{"formula": "Nd2MgIr2", "sg": "Immm", "xc": "r²SCAN", "volume [Å³ per atom]": 22.4}
{"formula": "orthorhombic CuNb2Si2", "sg": "Immm", "xc": "r²SCAN", "incompressibility [GPa]": 198}
{"formula": "monoclinic Cu6Sn5", "case": "(102) surface plane", "xc": "r²SCAN", "vacuum work function [eV]": 4.46}
{"formula": "Sr4Al6O12S", "sg": "I-43m", "xc": "r²SCAN", "volume [Å³ per atom]": 17.3}
{"formula": "tetragonal Ir2Si2Zr", "sg": "I4/mmm", "xc": "r²SCAN", "volume [Å³ per atom]": 15.5}
{"formula": "rhombohedral MgO3Zr", "sg": "R-3", "xc": "r²SCAN", "volume [Å³ per atom]": 11.6}
{"formula": "orthorhombic Hf2NSnZr", "sg": "Cmcm", "case": "(130) surface plane", "xc": "r²SCAN", "hydrogen adsorption energy calculated with the r²SCAN functional [eV]": -1.32}
{"formula": "trigonal Bi2Mg3", "case": "(01-11) surface plane", "xc": "r²SCAN", "surface energy [J m-2]": 0.37}
{"formula": "monoclinic Hf2O6Ti", "sg": "P21/c", "xc": "r2SCAN, harmonic", "frequency of the lowest-lying optic mode at the Brillouin-zone centre (r²SCAN, imaginary taken as negative) [1/cm]": 56, "highest q = 0 phonon frequency from the analytic part of the r2SCAN dynamical matrix [1/cm]": 834, "r2SCAN frequency of the softest cell-doubling mode (imaginary shown as negative) [1/cm]": 33, "r2SCAN most negative phonon frequency (0 if no imaginary modes) [1/cm]": 0, "highest frequency in the r²SCAN phonon dispersion [1/cm]": 835, "average phonon frequency ⟨ω⟩ calculated with r2SCAN [1/cm]": 378}
{"formula": "monoclinic Br4CaSn", "sg": "C2/m", "xc": "rev-vdW-DF2", "magnetic moment [μB/atom]": 0.00}
{"formula": "monoclinic GaLaTe2", "sg": "P21/m", "case": "(11-2) surface plane", "xc": "r2SCAN+rVV10", "surface energy [J m-2]": 0.61}
{"formula": "CaTa11N12", "sg": "R32", "case": "(10-10) surface", "xc": "r²SCAN", "vacuum work function [eV]": 4.20}
{"formula": "orthorhombic AsHfS", "sg": "Immm", "xc": "r2SCAN+rVV10", "E_form [eV atom⁻¹]": -1.38}
{"formula": "monoclinic LaMoO4", "sg": "P21/c", "case": "(110) surface plane", "xc": "r²SCAN", "remark": "perhaps lowered by a distortion", "surface energy [J m-2]": 0.73}
{"formula": "monoclinic ordered SnTe0.25S0.75", "sg": "Pm", "xc": "HSE", "calculated E_gap [eV]": 0.72}
{"formula": "HgBiAs", "sg": "P3m1", "case": "interstitial Cl", "xc": "r2SCAN+rVV10", "volume occupied by a single inserted Cl atom [Å^3]": 76.5, "Δμ_tot of the cell upon incorporation of a single Cl atom [μB]": 0.00}